Simulation summary

An O atom (neighbours Ga at 1.90 Å (which has 3 O), Ga at 1.95 Å (4 O), Zn at 1.99 Å (4 O), Zn at 2.15 Å (4 O); 1.58 Å from the defect) at an O vacancy (charge +1; the missing O was bonded to 2 Ga and 1 Zn; nearest metals Ga at 1.6 Å, Ga at 2.0 Å, Zn at 2.4 Å, Zn at 3.1 Å and Zn at 3.2 Å) in amorphous Ga-Zn oxide (Ga:Zn = 1:1) was studied in HSE06 on r2SCAN geometries (remark: not checked against measurements; a learned potential made the glass; this form is never the stable one in HSE06), where its ¹⁷O isotropic hyperfine coupling constant equals -47.9 MHz, its oxygen-17 principal hyperfine parameter A of smallest magnitude equals -37.7 MHz, its principal ¹⁷O HFCC (middle in magnitude) equals -38.2 MHz and its principal ¹⁷O hyperfine coupling constant of largest magnitude equals -67.6 MHz.

Within LAK on r2SCAN geometries, an O atom (neighbours Zn at 1.96 Å (which has 4 O), In at 2.09 Å (5 O), Zn at 2.12 Å (5 O), In at 2.19 Å (4 O); 3.59 Å from the defect) at an O vacancy holding one H (charge 0; as H on metal; the missing O was bonded to 3 In; nearest metals In at 2.1 Å, In at 2.2 Å, In at 2.8 Å, In at 3.5 Å and Zn at 3.6 Å) in amorphous In-Zn-O with In:Zn = 1:5 (remark: not checked against measurements; a learned potential made the glass; it may ionize in a larger cell; this form is never the stable one in HSE06) is found to have a ¹⁷O isotropic hyperfine coupling constant of -50.2 MHz, an oxygen-17 principal hyperfine parameter A of smallest magnitude of -40.3 MHz, a principal ¹⁷O HFCC (middle in magnitude) of -41.0 MHz and a principal ¹⁷O hyperfine coupling constant of largest magnitude of -69.2 MHz.

Within HSE06 on r2SCAN geometries, an O atom (neighbours Zn at 1.90 Å (which has 4 O), Zn at 1.96 Å (3 O), Zn at 2.01 Å (4 O); 1.62 Å from the defect) at an O vacancy holding one H (charge 0; as H on metal; the missing O was bonded to 2 Ga and 1 Zn; nearest metals Ga at 1.9 Å, Ga at 2.1 Å, Zn at 2.5 Å, Zn at 2.8 Å and Zn at 2.8 Å) in amorphous Ga-Zn-O with Ga:Zn = 1:5 (remark: not checked against measurements; a learned potential made the glass; it may ionize in a larger cell; this form is never the stable one in HSE06) is found to have a ¹⁷O isotropic hyperfine coupling constant of -42.0 MHz, an oxygen-17 principal hyperfine parameter A of smallest magnitude of -27.4 MHz, a principal ¹⁷O HFCC (middle in magnitude) of -27.9 MHz and a principal ¹⁷O hyperfine coupling constant of largest magnitude of -70.8 MHz.

An O atom (neighbours Ga at 1.84 Å (which has 4 O), Zn at 1.87 Å (4 O), Ga at 1.91 Å (3 O); 2.93 Å from the defect) at an O vacancy holding one H (charge 0; as H on metal; the missing O was bonded to 3 Ga; nearest metals Ga at 2.0 Å, Ga at 2.0 Å, Ga at 2.1 Å, Ga at 3.2 Å and Ga at 3.4 Å) in amorphous Ga-Zn-O with Ga:Zn = 5:1 was studied in HSE06 on r2SCAN geometries (remark: not checked against measurements; a learned potential made the glass; it may ionize in a larger cell; this form is never the stable one in HSE06), where its ¹⁷O isotropic hyperfine coupling constant equals -161 MHz, its oxygen-17 principal hyperfine parameter A of smallest magnitude equals -153 MHz, its principal ¹⁷O HFCC (middle in magnitude) equals -154 MHz and its principal ¹⁷O hyperfine coupling constant of largest magnitude equals -177 MHz.

An O atom (neighbours Ga at 2.05 Å (which has 5 O), In at 2.14 Å (5 O), In at 2.16 Å (6 O), In at 2.25 Å (4 O); 5.12 Å from the defect) at an O vacancy with one H 6.0 Å away (charge 0; as H on metal; the missing O was bonded to 1 In and 2 Ga; the metals nearest to the vacant site are In at 2.0 Å, Zn at 2.2 Å, Ga at 2.5 Å, Ga at 3.0 Å and In at 3.1 Å) in In-Ga-Zn oxide (amorphous, 2:3:1 metal atomic ratio) was studied in r²SCAN (remark: not checked against measurements; a learned potential made the glass; this form is never the stable one in HSE06), where its ¹⁷O isotropic hyperfine coupling constant equals -68.3 MHz, its oxygen-17 principal hyperfine parameter A of smallest magnitude equals -56.3 MHz, its principal ¹⁷O HFCC (middle in magnitude) equals -56.5 MHz and its principal ¹⁷O hyperfine coupling constant of largest magnitude equals -92.2 MHz.

An O atom (neighbours In at 2.15 Å (which has 6 O), In at 2.18 Å (4 O), In at 2.20 Å (5 O), In at 2.22 Å (6 O); 3.3 Å from the defect) at an O vacancy with one H 2.5 Å away (charge 0; as H on metal; the missing O was bonded to 3 In and 1 Zn; the metals nearest to the vacant site are In at 2.0 Å, In at 2.4 Å, In at 2.5 Å, In at 2.5 Å and Zn at 3.7 Å) in amorphous In-Zn oxide (In:Zn = 5:1) was studied in r²SCAN (remark: not checked against measurements; a learned potential made the glass; it may ionize in a larger cell; this form is never the stable one in HSE06), where its ¹⁷O isotropic hyperfine coupling constant equals -41.7 MHz, its oxygen-17 principal hyperfine parameter A of smallest magnitude equals -33.5 MHz, its principal ¹⁷O HFCC (middle in magnitude) equals -33.6 MHz and its principal ¹⁷O hyperfine coupling constant of largest magnitude equals -57.9 MHz.

An O atom (neighbours Zn at 2.02 Å (which has 4 O), In at 2.15 Å (4 O), In at 2.27 Å (6 O), In at 2.32 Å (3 O); 4.35 Å from the defect) at an O vacancy holding one H (charge 0; as H on metal; the missing O was bonded to 3 In and 1 Zn; nearest metals Zn at 1.8 Å, In at 2.2 Å, In at 2.4 Å, In at 2.4 Å and Ga at 3.7 Å) in amorphous InGaZnO4 was studied in r²SCAN (remark: not checked against measurements; a learned potential made the glass; it may ionize in a larger cell; this form is never the stable one in HSE06), where its ¹⁷O isotropic hyperfine coupling constant equals -82.0 MHz, its oxygen-17 principal hyperfine parameter A of smallest magnitude equals -74.0 MHz, its principal ¹⁷O HFCC (middle in magnitude) equals -74.0 MHz and its principal ¹⁷O hyperfine coupling constant of largest magnitude equals -98.0 MHz.

An O atom (neighbours Ga at 1.88 Å (which has 3 O), Ga at 1.90 Å (5 O), Zn at 2.04 Å (5 O); 3.01 Å from the defect) at an O vacancy (charge +1; the missing O was bonded to 2 Ga and 1 Zn; nearest metals Ga at 1.9 Å, Zn at 2.2 Å, Ga at 2.7 Å, Ga at 3.1 Å and Ga at 3.3 Å) in amorphous Ga-Zn-O with Ga:Zn = 2:1 was studied in r²SCAN (remark: not checked against measurements; a learned potential made the glass; this form is never the stable one in HSE06), where its ¹⁷O isotropic hyperfine coupling constant equals -46.8 MHz, its oxygen-17 principal hyperfine parameter A of smallest magnitude equals -35.1 MHz, its principal ¹⁷O HFCC (middle in magnitude) equals -35.4 MHz and its principal ¹⁷O hyperfine coupling constant of largest magnitude equals -70.0 MHz.

Within r²SCAN, an O atom (neighbours Ga at 1.84 Å (which has 4 O), Ga at 1.88 Å (3 O), Zn at 1.97 Å (4 O); 3.0 Å from the defect) at an O vacancy holding one H (charge 0; as H on metal; the missing O was bonded to 1 Ga and 3 Zn; nearest metals Zn at 1.6 Å, Ga at 1.8 Å, Zn at 2.2 Å, Zn at 2.7 Å and Zn at 3.5 Å) in In-Ga-Zn oxide (amorphous, 1:3:6 metal atomic ratio) (remark: not checked against measurements; a learned potential made the glass; this form is never the stable one in HSE06) is found to have a ¹⁷O isotropic hyperfine coupling constant of -40.1 MHz, an oxygen-17 principal hyperfine parameter A of smallest magnitude of -32.2 MHz, a principal ¹⁷O HFCC (middle in magnitude) of -32.4 MHz and a principal ¹⁷O hyperfine coupling constant of largest magnitude of -55.6 MHz.

Within LAK on r2SCAN geometries, an O atom (neighbours Zn at 1.97 Å (which has 4 O), In at 2.22 Å (4 O), In at 2.26 Å (5 O), In at 2.30 Å (5 O); 4.16 Å from the defect) at an O vacancy holding one H (charge 0; as H on metal; the missing O was bonded to 3 In; nearest metals In at 2.0 Å, In at 2.3 Å, Zn at 2.8 Å, In at 2.8 Å and Zn at 3.2 Å) in amorphous In-Zn-O with In:Zn = 1:1 (remark: not checked against measurements; a learned potential made the glass; it may ionize in a larger cell; this form is never the stable one in HSE06) is found to have a ¹⁷O isotropic hyperfine coupling constant of -102 MHz, an oxygen-17 principal hyperfine parameter A of smallest magnitude of -90.0 MHz, a principal ¹⁷O HFCC (middle in magnitude) of -90.0 MHz and a principal ¹⁷O hyperfine coupling constant of largest magnitude of -126 MHz.

An O atom (neighbours Ga at 1.82 Å (which has 4 O), Ga at 1.84 Å (4 O), Zn at 1.96 Å (3 O); 2.49 Å from the defect) at an O vacancy with one H 2.9 Å away (charge 0; as H on metal; the missing O was bonded to 1 Ga and 3 Zn; the metals nearest to the vacant site are Zn at 1.7 Å, Zn at 1.9 Å, Ga at 3.4 Å, Zn at 3.4 Å and Ga at 3.6 Å) in amorphous Ga-Zn-O with Ga:Zn = 1:2 was studied in r²SCAN (remark: not checked against measurements; a learned potential made the glass; this form is never the stable one in HSE06), where its ¹⁷O isotropic hyperfine coupling constant equals -49.7 MHz, its oxygen-17 principal hyperfine parameter A of smallest magnitude equals -44.5 MHz, its principal ¹⁷O HFCC (middle in magnitude) equals -44.6 MHz and its principal ¹⁷O hyperfine coupling constant of largest magnitude equals -60.0 MHz.

Within HSE06 on r2SCAN geometries, an O atom (neighbours In at 2.06 Å (which has 6 O), In at 2.07 Å (6 O), In at 2.14 Å (4 O); 3.14 Å from the defect) at an O vacancy with one H 3.4 Å away (charge 0; as H on metal; the missing O was bonded to 2 In and 1 Ga; the metals nearest to the vacant site are In at 2.0 Å, In at 2.1 Å, In at 3.4 Å, In at 3.5 Å and In at 3.7 Å) in amorphous In-Ga-O with In:Ga = 3:1 (remark: not checked against measurements; a learned potential made the glass; this form is never the stable one in HSE06) is found to have a ¹⁷O isotropic hyperfine coupling constant of -59.5 MHz, an oxygen-17 principal hyperfine parameter A of smallest magnitude of -44.3 MHz, a principal ¹⁷O HFCC (middle in magnitude) of -44.3 MHz and a principal ¹⁷O hyperfine coupling constant of largest magnitude of -89.9 MHz.

Within r²SCAN, an O atom (neighbours Ga at 1.84 Å (which has 3 O), In at 2.10 Å (6 O), In at 2.17 Å (5 O); 3.07 Å from the defect) at an O vacancy with one H 2.9 Å away (charge 0; as H on metal; the missing O was bonded to 2 In, 1 Ga and 1 Zn; the metals nearest to the vacant site are Ga at 1.6 Å, In at 2.2 Å, In at 2.3 Å, Zn at 2.4 Å and Ga at 3.2 Å) in In-Ga-Zn oxide (amorphous, 3:1:1 metal atomic ratio) (remark: not checked against measurements; a learned potential made the glass; the structure isn't a minimum in HSE06; it may ionize in a larger cell; this form is never the stable one in HSE06) is found to have a ¹⁷O isotropic hyperfine coupling constant of -42.5 MHz, an oxygen-17 principal hyperfine parameter A of smallest magnitude of -32.5 MHz, a principal ¹⁷O HFCC (middle in magnitude) of -32.6 MHz and a principal ¹⁷O hyperfine coupling constant of largest magnitude of -62.2 MHz.

An O atom (neighbours Ga at 1.86 Å (which has 4 O), Ga at 1.88 Å (4 O), Ga at 1.92 Å (2 O); 2.72 Å from the defect) at an O vacancy with one H 2.1 Å away (charge 0; as H on metal; the missing O was bonded to 2 Ga; the metals nearest to the vacant site are Ga at 1.2 Å, Ga at 2.2 Å, Ga at 3.2 Å, Ga at 3.5 Å and Ga at 3.5 Å) in Ga₂O₃ (amorphous) was studied in r²SCAN (remark: not checked against measurements; a learned potential made the glass; this form is never the stable one in HSE06), where its ¹⁷O isotropic hyperfine coupling constant equals -52.9 MHz, its oxygen-17 principal hyperfine parameter A of smallest magnitude equals -47.5 MHz, its principal ¹⁷O HFCC (middle in magnitude) equals -47.8 MHz and its principal ¹⁷O hyperfine coupling constant of largest magnitude equals -63.2 MHz.

Within r²SCAN, an O atom (neighbours Zn at 1.91 Å (which has 4 O), Zn at 1.97 Å (4 O), In at 2.15 Å (5 O), In at 2.36 Å (6 O); 2.5 Å from the defect) at an O vacancy with one H 3.5 Å away (charge 0; as H on metal; the missing O was bonded to 1 In, 1 Ga and 2 Zn; the metals nearest to the vacant site are In at 1.7 Å, In at 2.2 Å, In at 2.3 Å, Zn at 2.9 Å and Ga at 3.4 Å) in In-Ga-Zn oxide (amorphous, 4:2:3 metal atomic ratio) (remark: not checked against measurements; a learned potential made the glass; this form is never the stable one in HSE06) is found to have a ¹⁷O isotropic hyperfine coupling constant of -23.4 MHz, an oxygen-17 principal hyperfine parameter A of smallest magnitude of -15.4 MHz, a principal ¹⁷O HFCC (middle in magnitude) of -15.5 MHz and a principal ¹⁷O hyperfine coupling constant of largest magnitude of -39.4 MHz.

Within HSE06 on r2SCAN geometries, an O atom (neighbours Zn at 2.09 Å (which has 5 O), Zn at 2.14 Å (5 O), In at 2.22 Å (6 O), In at 2.25 Å (5 O); 2.76 Å from the defect) at an O vacancy with one H 3.6 Å away (charge 0; as H on metal; the missing O was bonded to 3 In; the metals nearest to the vacant site are In at 2.0 Å, In at 2.0 Å, In at 2.7 Å, In at 3.4 Å and In at 3.5 Å) in amorphous In-Zn-O with In:Zn = 2:1 (remark: not checked against measurements; a learned potential made the glass; it may ionize in a larger cell; this form is never the stable one in HSE06) is found to have a ¹⁷O isotropic hyperfine coupling constant of -40.3 MHz, an oxygen-17 principal hyperfine parameter A of smallest magnitude of -31.1 MHz, a principal ¹⁷O HFCC (middle in magnitude) of -31.6 MHz and a principal ¹⁷O hyperfine coupling constant of largest magnitude of -58.3 MHz.